* Ba3Sc2Cu2O5Te2 (I4/mmm): HSE lowest optical-branch frequency at the BZ center (negative for an imaginary mode) 30.66 cm-1